First-principles data

* Ge(111), with one H on each top Ge atom, etch step (*Ge)GeH2(OH) + H2O(g) → *GeH + GeH2(OH)2(g) (H2O breaking the last Ge-Ge back bond), 1.25 nm² cell: r2SCAN+rVV10 (remark: its k-points omit Γ, so the gap may be too wide) vacuum-referenced energy of the slab's lowest unoccupied state after reaction and desorption of any volatile product -3.20 eV
* low-cristobalite SiO2(101) carrying 4.9 single (Q³) SiOH groups per 100 Å², reaction O-H* + O-Zr(NMe2)3* → (O)2Zr(NMe2)2* + HNMe2 (later ligand exchange; following O-H* + Zr(NMe2)4 → O-Zr(NMe2)3* + HNMe2; the grafted Zr is bonded to one O and one OH of the surface), simulation box cross-sectional area: 1.63 nm2: HSE06-D3(BJ)//r2SCAN+rVV10 (remark: the starting surface has a lower form) E_LUMO − E_vac of the slab after reaction, with any gaseous byproduct removed -1.33 eV